Calculated properties

Formula & Space group & Case & Method & Remark & Result & experimental value \\
\hline
phosphosilicate glass with one P to eight Si (modelled as Si32P4O74) & - & reaction P=O + H2O → P(OH)-OH of one molecule with one P=O bond, at one 1.45 Å bond picked for a low transition state, with the attacked P bonded to 4 O, and the double bond's O to 1 P, in the product & r2SCAN+rVV10 & the glass is a bond-switching model & Bader charge of the attacked P 3.77 e; Bader charge of the double bond's O -1.37 e; Bader charge of the molecule's O -1.40 e; Bader charge of the transferred H 0.64 e & - \\
amorphous InGaZnO4 (a-InGaZnO4) & - & O atom (bonded to 1 Ga and 3 Zn; 2.74 Å from the defect) at an O vacancy (charge +2; the missing O was bonded to 1 In, 1 Ga and 1 Zn; nearest metals In at 2.1 Å, Zn at 2.2 Å, Ga at 2.4 Å, Zn at 2.9 Å and Zn at 3.0 Å) & LAK on r2SCAN geometries & such values missed their lab check; a learned potential made the glass & quadrupole coupling C_Q of ¹⁷O -3.04 MHz & - \\
CH3C(CH2)CH2 adsorbed on Al/Sc-terminated Al3Sc(111) & - & - & rev-vdW-DF2 & this method missed its lab check & formation energy (against CH4(g) and H2(g)) 2.91 eV & - \\
gaseous MnCl(CO)5 & - & name: pentacarbonylchloromanganese & binary-encounter-Bethe (BEB) theory on Hartree-Fock orbitals with an ωB97M-V threshold & not checked against measurements; its ionization threshold is unsure; Hartree-Fock's electronic state may differ from DFT's & total electron-impact ionization cross section at 10 eV 0.346 Å²; total electron-impact ionization cross section at 12 eV 0.956 Å²; total electron-impact ionization cross section at 15 eV 2.26 Å²; total electron-impact ionization cross section at 20 eV 4.65 Å²; total electron-impact ionization cross section at 30 eV 10.3 Å²; total electron-impact ionization cross section at 50 eV 16.1 Å² & - \\
amorphous Al2O3 surface with an OH density of 7.2 nm⁻² & - & reaction [C2F3O2]* + MoO2Cl2 → Cl* + [C2F3O2]MoO2Cl* at a full inhibitor layer of CF3COOH (bound by CF3COOH + OH* → C2O2F3* + H2O; 3.6 per nm²), less one molecule per cell,, 1.11 nm² periodic slab, gas held at 10 Pa & transition-state theory on rev-vdW-DF2//r2SCAN+rVV10 & not checked against measurements; in the adsorbed product the ligand only bridges to the surface; one patch of a glass that a learned potential made; the product can fall back, so it assumes a further step that takes 1 s; the slab has a lower form; with estimated vibrations & log10 of the net rate per site in s⁻¹, ignoring competing reactions (250 °C) -18.5; log10 of the net rate per site in s⁻¹, ignoring competing reactions (400 °C) -17.6; log10 of the net rate per site in s⁻¹, ignoring competing reactions (550 °C) -17.0 & - \\
pristine TiN (100) facet & - & surface Ti atom (bonded to 5 N, and to C of the adsorbate; 0.1 Å below the adsorbate-free surface's top heavy atom) beside intact adsorbed AlMe2Cl, 0.86 nm⁻² coverage & RPBE ΔSCF on r2SCAN+rVV10 geometries & its lab check passed, but had no case like this & core-level Ti 2p3/2 binding-energy shift (relative to the substrate's own line) 0.03 eV & - \\
gas-phase dissociative ionization e⁻ + AlBr3(NHMe2) → AlBr3 + HNMe2⁺ + 2 e⁻ & - & - & ωB97M-V//ωB97X-D3(BJ) & not checked against measurements & thermochemical threshold energy at 0 K 10.02 eV & - \\
regular Al-O bond near the interface of Al2O3 on Al0.25Ga0.75N(0001) & - & 1.6 Å into the amorphous Al2O3 from interface 1, the Ga face, (0001), of Al0.25Ga0.75N against Al2O3, total charge 0, reaction: among the atoms of Al-O + HF, a step that breaks O-Al, Al-F, O-H and Al-F and forms O-H, O-Al, Al-F and Al-F & HISS & one path at one site in one model; not checked against measurements & energy of the initial state relative to the neutral site alone and HF in the gas -1.00 eV; energy of the final state relative to the neutral site alone and HF in the gas 1.08 eV & - \\
diamond cubic Si & Fd-3m & interstitial Cl, in its lowest form at each charge & DD-r2SCAN & - & transition level above valence band (+1/0) 0.98 eV; pressure coefficient of the transition level's height above the valence band (+1/0) -14 meV/GPa; pressure coefficient of the transition level's depth below the conduction band (+1/0) -3 meV/GPa & - \\
surface decomposition of AlF2I* to AlF2* + I* on the Al termination of Al3Ta(110) & - & - & RPBE//rev-vdW-DF2 & - & activation barrier from the adsorbed reactant 0.53 eV; energy of the transition state relative to the gas-phase reactant -1.22 eV & - \\
zinc-blende SiGe & F-43m & Hg on Si's site, an ordered alloy, in its lowest form at each charge & DFT (r2SCAN) & not checked against measurements & relaxation volume (charge -2, Fermi level at the valence band top) 11.3 Å³; relaxation volume (charge -2, Fermi level at the conduction band bottom) 16.9 Å³; slope of the formation energy with tensile biaxial strain in the (001) plane (charge -2, Fermi level at the valence band top) -77 meV/%; slope of the formation energy with tensile strain under uniaxial stress along [110] (charge -2, Fermi level at the valence band top) -37 meV/% & - \\
tetragonal Si2W & I4/mmm, no. 139 & Ta replacing W at a stacking fault with (110) fault plane, R = 1/4[1-11] & RPBE on r2SCAN geometries & not checked against measurements & segregation energy (on the site nearest the fault plane, negative if bound) -0.065 eV; segregation energy (on the lowest site near the fault, negative if bound) -0.107 eV & - \\
O vacancy defect near the interface of an amorphous Al2O3 film with a β-Ga2O3(-201) substrate & - & 0.7 Å into the amorphous Al2O3 from interface 2, total charge +1, reaction: H in the O vacancy → the vacancy + H on a nearby anion & r2SCAN + transition-state theory with a kT/h prefactor & one path at one site in one model; not checked against measurements & log10 of the zero-point-corrected forward rate per second (at 125 °C) -18.2; log10 of the zero-point-corrected forward rate per second (at 400 °C) -5.3 & - \\
amorphous SiO2 layer between (110)-oriented molybdenum electrodes with an additional 1.8 oxygen atoms per square nanometre & - & O atom (bonded to 1 Si at 1.66 Å and 2 Mo at 2.11 to 2.29 Å; 1.7 Å into the amorphous SiO2 from the electrode's outer plane) in a stack & PBEsol ΔSCF on r2SCAN geometries & atoms' shifts narrowly missed their lab check; one small model of the interface; the stack has a lower, rebuilt form; the oxide's binding energies are probably too high & core-level O 1s binding energy (from the Fermi level, calibrated to one measured line) 530.68 eV & - \\
clean (010) face of orthorhombic NiSi (Pnma, shortest axis b) & - & C atom (bonded to O and Mo; one of 4 alike) of intact adsorbed Mo(CO)6, 0.89 nm⁻² coverage & RPBE ΔSCF on r2SCAN+rVV10 geometries & its lab check passed, but had no case like this; the thin slab distorts; the surface is metastable, as it has a lower form; at best metastable, as a reacted form is lower; a bond of the surface opens & core-level C 1s binding energy (from the Fermi level, calibrated to one measured line) 285.96 eV & - \\
Ag-doped Σ11 (332)[1-10] symmetric tilt grain boundary in bcc Mo & - & Γ = 1/0.93 atoms/nm² & DFT (r2SCAN) & not checked against measurements & free-surface segregation energy from a substitutional site in bulk Mo (negative if bound) (solute at its most stable site on either fracture surface) -2.29 eV & - \\
ferroelectric orthorhombic (Pca2_1) HfO2(111) sandwiched between short-circuited N-terminated VN(111) electrodes & - & abrupt monodomain MFM stack, ferroelectric of 6 cation layers, rs-VN strained to its lattice, P with respect to cubic fluorite & r2SCAN+rVV10 & not checked against measurements; the electrode is strained by up to 7.3%; an electrode reconstructed; sensitive to the k-mesh; sensitive to spin & electric displacement field in the film's middle 34.9 μC/cm² & - \\
4-cation-layer brookite TiO2(210) slab in vacuum & - & Miller indices referred to a 9.2 × 5.4 × 5.1 Å cell, clean surface & r2SCAN+rVV10 & not checked against measurements; the k-mesh can miss a band edge & ionisation energy (mean of both faces) 7.56 eV; electron affinity (mean of both faces) 4.83 eV; calculated band gap (counting any surface states) 2.73 eV & - \\
β-Si3N4(0001) with 6.0 OH and 6.0 NH per nm² & - & reaction O-H* + Hf(NMe2)4 → O-Hf(NMe2)3* + HNMe2 (Hf(NMe2)4 = tetrakis(dimethylamido)hafnium) at a full inhibitor layer of bis(dimethylamino)dimethylsilane (bound by SiMe2(NMe2)2 + H* → SiC4H12N* + C2H7N; 2.0 per nm²), less one molecule per cell,, 1.50 nm² cell, gas at 10 Pa & transition-state theory on optB88-vdW//r2SCAN+rVV10 & not checked against measurements; an unconfirmed saddle; the separated products may be too high; the slab has a lower form; with estimated vibrations & log10 of the net rate per site in s⁻¹, ignoring competing reactions (150 °C) 4.1; log10 of the net rate per site in s⁻¹, ignoring competing reactions (250 °C) 4.1; log10 of the net rate per site in s⁻¹, ignoring competing reactions (350 °C) 4.0 & - \\
cubic AlPd & P2_13, no. 198 & - & DFT (PBEsol) & - & lattice constant a 4.8504 Å & a = 4.867 Å (FeSi type (B20), high-temperature phase) \\
AlN & - & Ge_Al defect, charge 0, spin 1/2, about Cs symmetry, nucleus: Al with 4 N at 1.86 to 1.89 Å, 3.2 Å from the atom with the most spin & r2SCAN on HSE06 geometries & this charge is never the stable one & quadrupole coupling eQVzz/h of ²⁷Al 1.65 MHz; net spin on the atom (in its Voronoi cell) 0.014 electrons & - \\
gas-phase dissociative electron attachment e⁻ + HfCp2F → HfCpF + Cp⁻ & - & - & ωB97M-V//ωB97X-D3(BJ) & not checked against measurements; spin-contaminated & thermochemical threshold energy at 0 K 2.68 eV & - \\
1,3-cyclohexadiene adsorbed on Rh(211) & - & 1.78 nm² cell, chd: 1,3-cyclohexadiene & rev-vdW-DF2 & - & work function (2.2 per nm²) 3.87 eV; mean Bader charge per adsorbate (2.2 per nm²) -0.15 e; work function (3.4 per nm²) 3.63 eV; mean Bader charge per adsorbate (3.4 per nm²) -0.22 e & - \\
surface reaction SiBr(ads) → Br(ads) + Si(ads) on Si-terminated t-MoSi2(112), t = tetragonal & - & - & harmonic transition-state theory on rev-vdW-DF2 & this method missed its lab check on barriers & log10 of the backward rate constant in s⁻¹ (300 °C, per site at unit coverages) 5.0 & - \\